Computed values

compound	space group	case	theory	remark	result
wurtzite GaN	P63mc	B on Ga's site next to interstitial Ga, charge 0, spin 1/2, about Cs symmetry, nucleus: Ga with 3 N at 1.93 to 1.95 Å and 1 B at 2.02 Å, 2.74 Å from the atom with the most spin	r²SCAN on HSE06 geometries	-	⁶⁹Ga quadrupole coupling constant 11.8 MHz; atomic spin population (Voronoi partitioning) 0.133 electrons
beta-gallium sesquioxide	C2/m	C_O, charge -1, spin 1/2, on the O site with 3 Ga at a mean 1.87 Å, about Cs symmetry, nucleus: Ga with 4 O at 1.84 to 1.85 Å, 3.36 Å from the atom with the most spin, mean of 2 alike	DD-PBE0 on HSE06 geometries	the sign means little, as η is near 1	⁶⁹Ga quadrupole coupling constant -12.2 MHz